Formula, Symmetry, System, Method, DOS near EF (about ±0.2 eV) [states/eV per atom]
Ni2WTi3(101) slab, "P4/mmm, #123", 11.7 Å film, SOGGA, 1.243